First-principles data

NbVCS (R3m)
functional: MACE-MPA-0 (machine-learned potential)
bulk modulus: 135 GPa

ordered GaP$_{0.75}$As$_{0.25}$ (R3m)
functional: DFT (PBEsol)
bulk modulus: 81 GPa

ReSTe (F$\bar{4}$3m)
functional: PET-OMAD-S (machine-learned potential)
bulk modulus: 86 GPa

Li$_3$Sb (Fm$\bar{3}$m), at 3 GPa
functional: DFT (PBEsol)
bulk modulus: 45 GPa

Co$_6$TiTa (P$\bar{6}$m2)
functional: DFT (PBEsol)
bulk modulus: 257 GPa

NaCl-type HfC, at 8 GPa
functional: PET-OMAD-S (machine-learned potential)
bulk modulus: 266 GPa
expt.: HfC (Fm-3m) at ambient pressure: bulk modulus 241 GPa (298 K)

scheelite-type NaO$_4$I (I4$_1$/a)
functional: DFT (PBEsol)
bulk modulus: 31 GPa

InAlN2 (P3m1), -3.6% biaxial strain in the (10-10) plane
functional: DFT (PBEsol)
bulk modulus: 193 GPa

AlRuNi (P3m1)
functional: DFT (PBEsol)
bulk modulus: 213 GPa

rock-salt RbCl (Fm$\bar{3}$m)
functional: DFT (PBEsol)
bulk modulus: 17 GPa
expt.: bulk modulus 15.6 GPa (NaCl structure, 298 K, adiabatic)

α-quartz BeF2 (P3121)
functional: DFT (PBEsol)
bulk modulus: 18 GPa
expt.: BeF2 (amorphous): bulk modulus 19 GPa (adiabatic)

ScInN2 (R3m), +2.25% uniaxial strain along [11-20]
functional: DFT (PBEsol)
bulk modulus: 137 GPa

TiPtSi (F-43m)
functional: PET-OMAD-S (machine-learned potential)
bulk modulus: 179 GPa

AlB2-type NbB$_2$
functional: DFT (PBEsol)
bulk modulus: 303 GPa

La$_2$O$_2$Se (P$\bar{3}$m1)
functional: PET-OMAD-S (machine-learned potential)
bulk modulus: 73 GPa

NiCoMo$_2$ (Pmmm)
functional: SevenNet-0 (machine-learned potential)
bulk modulus: 264 GPa

ZnSiN$_2$ (P3m1), +1% biaxial strain in the (10-10) plane
functional: DFT (PBEsol)
bulk modulus: 172 GPa

ordered Sn$_{0.5}$Si$_{0.5}$O$_2$ (Cmmm)
functional: DFT (PBEsol)
bulk modulus: 241 GPa

ordered InSb$_{0.5}$P$_{0.5}$ (P$\bar{4}$m2)
functional: DFT (PBEsol)
bulk modulus: 52 GPa

InKSe$_2$ (I4/mcm)
functional: DFT-LDA
bulk modulus: 28 GPa

ScAl2N3 (I-4m2)
functional: DFT (PBEsol)
bulk modulus: 179 GPa

hcp Hf (P63/mmc)
functional: PET-OMAD-S (machine-learned potential)
bulk modulus: 95 GPa
expt.: bulk modulus 109 GPa (300 K)

zinc-blende ZnSe (F-43m), -1% biaxial strain in the (001) plane
functional: DFT (PBEsol)
bulk modulus: 68 GPa
expt.: unstrained ZnSe (F-43m): bulk modulus 61.8 GPa

hcp Zn (P6$_3$/mmc)
functional: PET-OMAD-S (machine-learned potential)
bulk modulus: 80 GPa
expt.: bulk modulus 72 GPa (hcp)

AlRu$_2$Si (P4/mmm), 1 + 1 superlattice
functional: r2SCAN meta-GGA
bulk modulus: 252 GPa

Ti$_2$ScB$_6$ (R$\bar{3}$m)
functional: PET-OMAD-S (machine-learned potential)
bulk modulus: 203 GPa

B$_3$P$_2$N (Imm2)
functional: PET-OMAD-S (machine-learned potential)
bulk modulus: 202 GPa

CdZn2S3 (I-4m2)
functional: PET-OMAD-S (machine-learned potential)
bulk modulus: 70 GPa

rock-salt YAs
functional: PET-OMAD-S (machine-learned potential)
bulk modulus: 85 GPa

TaTiC (P3m1)
functional: PET-OMat-S (machine-learned potential)
remark: doubtful: the cell is unstable against strain in DFT
bulk modulus: 184 GPa

hexagonal Na$_3$Sb (P6$_3$/mmc)
functional: DFT (PBEsol)
bulk modulus: 20 GPa

zinc-blende TiC
functional: DFT (PBEsol)
bulk modulus: 174 GPa
expt.: TiC (NaCl structure, Fm-3m): bulk modulus 242.2 GPa (from elastic constants)